First-principles data

Formula & System & Functional & Remark & Result \\
\hline
atomic H adsorbed on bare TiN(111), ending in Ti & surface coverage 1.08 /nm² & RPBE & the same calculation in r2SCAN+rVV10 missed its lab check; the slab's magnetism is unchecked & adsorbate binding energy E$_b$ (more negative = stronger binding) -3.43 eV; adsorption energy relative to ½ H$_2$ -1.14 eV \\
InMe3 adsorbed on hydroxylated monoclinic HfO2(-111), with 2.3 terminal OH, 2.3 bridging OH and 2.3 H2O per nm² & coverage 0.76 per nm², intact & RPBE-D3//r²SCAN+rVV10 & not checked against measurements; a bond of the surface opens & adsorbate binding energy E$_b$ (more negative = stronger binding) -0.71 eV \\
SiMe3(NHSiMe3) adsorbed on amorphous Al2O3 with 7.2 OH per nm² & molecular adsorption, coverage 0.45 nm⁻² & rev-vdW-DF2//r²SCAN+rVV10 & not checked against measurements; one small patch, and a learned potential made the glass; the surface is metastable, as it has a lower form & adsorbate binding energy E$_b$ (more negative = stronger binding) -0.94 eV \\
HfCl$_4$ adsorbed on α-cristobalite SiO$_2$(101) with 2.4 –OSi(CH3)3 and 2.4 –OH per nm² & molecular adsorption, coverage 0.61 nm⁻² & RPBE-D3//r²SCAN+rVV10 & not checked against measurements; distant slab atoms move, so it may depend on the cell's size; one of several forms of this termination & adsorbate binding energy E$_b$ (more negative = stronger binding) -0.59 eV \\
BuNH2 adsorbed on Ru(0001), with a quarter layer of O in hcp hollows (2×2) & molecular adsorption, coverage 0.99 nm⁻² & vdW-DF2 & not checked against measurements & adsorbate binding energy E$_b$ (more negative = stronger binding) -1.43 eV \\
H$_2$S adsorbate on a bare silicon (100) substrate, p(2×2) buckled-dimer surface & molecular adsorption, coverage 0.85 nm⁻² & HSE06-D3//r²SCAN+rVV10 & the same calculation in r2SCAN+rVV10 missed its lab check; at best metastable, as a reacted form is lower in r2SCAN+rVV10 & adsorbate binding energy E$_b$ (more negative = stronger binding) -1.08 eV \\
AlCl3 on F/H-terminated AlN(10-10) (one F atop every surface Al, one H atop every surface N) & molecular adsorption, coverage 1.08 nm⁻² & ωB97M-V//r²SCAN+rVV10 & not checked against measurements; counts from the monomer, though the vapour can be largely dimers & adsorbate binding energy E$_b$ (more negative = stronger binding) -1.41 eV \\
CF adsorbed on the clean Rh(111) surface & molecular adsorption, coverage 1.01 nm⁻² & rev-vdW-DF2 & the same calculation in r2SCAN+rVV10 missed its lab check & adsorbate binding energy E$_b$ (more negative = stronger binding) -5.35 eV \\
Hf(OiPr)4 adsorbed on β-Si3N4(0001) with 6.0 F and 6.0 NH per nm² & molecular adsorption, coverage 0.67 nm⁻² & ωB97M-V//r²SCAN+rVV10 & not checked against measurements; counts from the monomer, though the vapour can be largely dimers & adsorbate binding energy E$_b$ (more negative = stronger binding) -1.30 eV \\
CH3CH2CH3 adsorbed on Si-terminated CoSi2(111) & - & optB88-vdW//rev-vdW-DF2 & the same calculation in rev-vdW-DF2 missed its lab check & adsorption energy ΔE$_{ads}$ (exothermic negative) -0.37 eV; formation energy referenced to gas-phase CH$_4$ and H$_2$ 0.97 eV \\
NH$_3$(ads) on Mo(110) & - & rev-vdW-DF2 & this method missed its lab check & adsorption energy ΔE$_{ads}$ (exothermic negative) -1.12 eV \\
single F atom on hydroxylated monoclinic-phase ZrO$_2$(001) with a bridging OH density of 7.5 nm⁻² & surface coverage 0.93 /nm² & r²SCAN+rVV10 & not checked against measurements; a bond of the surface opens & adsorbate binding energy E$_b$ (more negative = stronger binding) -2.68 eV; adsorption energy relative to ½ F$_2$ -1.82 eV \\